DFT results

We ran DFT-r2SCAN on P_Si-F_O in HfSiO4 (space group I41/amd, no. 141) (charge -4, C1 symmetry, atom: the defect's F, with 2 Hf and 4 O as neighbours) and found that its on-site force constant (stiffest axis, with all other atoms held) is 13.6 eV/Å², its on-site force constant (middle axis, with all other atoms held) is 10.4 eV/Å² and its on-site force constant (softest axis, with all other atoms held) is 5.40 eV/Å².
When O_C-B_Si in 3C-SiC (space group F-43m, no. 216) (3C polytype, charge +1, C3v symmetry, atom: the defect's B, with 3 C as neighbours) is calculated with DFT-r2SCAN, the on-site force constant (stiffest axis, with all other atoms held) is 23.0 eV/Å², the on-site force constant (middle axis, with all other atoms held) is 22.9 eV/Å² and the on-site force constant (softest axis, with all other atoms held) is 15.5 eV/Å².
We ran DFT-r2SCAN on N_O-F_O in ZnO (charge +1, Cs symmetry, atom: the defect's F, with 4 Zn as neighbours) and found that its on-site force constant (stiffest axis, with all other atoms held) is 4.94 eV/Å², its on-site force constant (middle axis, with all other atoms held) is 4.80 eV/Å² and its on-site force constant (softest axis, with all other atoms held) is 3.45 eV/Å².
When C_i-Sn_C in C (space group Fd-3m, no. 227) (charge +1, Cs symmetry, atom: the defect's C, with 3 C as neighbours) is calculated with DFT-r2SCAN (remark: the defect has a further local mode, which wasn't calculated), the on-site force constant (stiffest axis, with all other atoms held) is 112.3 eV/Å², the on-site force constant (middle axis, with all other atoms held) is 78.2 eV/Å² and the on-site force constant (softest axis, with all other atoms held) is 11.2 eV/Å².
When O_S-Nb_Mo in molybdenite (MoS2) (space group P63/mmc, no. 194) (2H polytype, at the measured lattice, charge -1, Cs symmetry, atom: the defect's O, with 2 Mo and 1 Nb as neighbours) is calculated with DFT-r2SCAN, the on-site force constant (stiffest axis, with all other atoms held) is 15.7 eV/Å², the on-site force constant (middle axis, with all other atoms held) is 12.9 eV/Å² and the on-site force constant (softest axis, with all other atoms held) is 12.7 eV/Å².
When P on Si's site next to a vacancy of Zr in ZrSiO4 (space group I41/amd) (charge -1, C1 symmetry, atom: the defect's O, with 1 O, 1 Si and 1 Zr as neighbours) is calculated with DFT-r2SCAN, the on-site force constant (stiffest axis, with all other atoms held) is 28.5 eV/Å², the on-site force constant (middle axis, with all other atoms held) is 21.9 eV/Å² and the on-site force constant (softest axis, with all other atoms held) is 5.90 eV/Å².
We ran DFT-r2SCAN on S_As-Be_Ga in CuAu-I ordered InGaAs2 (space group P-4m2, no. 115) (In and Ga in alternate (001) planes (the real alloy is mostly random), charge 0, Cs symmetry, atom: the defect's S, with 1 Be, 1 Ga and 2 In as neighbours) and found that its on-site force constant (stiffest axis, with all other atoms held) is 6.90 eV/Å², its on-site force constant (middle axis, with all other atoms held) is 6.00 eV/Å² and its on-site force constant (softest axis, with all other atoms held) is 4.45 eV/Å².
We ran DFT-r2SCAN on In_Zn-Al_Zn in ZnSe (charge 0, Cs symmetry, atom: the defect's Al, with 4 Se and 1 In as neighbours) and found that its on-site force constant (stiffest axis, with all other atoms held) is 9.37 eV/Å², its on-site force constant (middle axis, with all other atoms held) is 8.90 eV/Å² and its on-site force constant (softest axis, with all other atoms held) is 5.98 eV/Å².